Calculated properties

PBE gives monoclinic Cr$_3$Te$_4$ (under biaxial strain of -1% in the (010) plane) a d$_{max}$ from Te to its first coordination shell of 2.845 angstrom and a relative change in the (010) interplanar spacing of 0.790 %.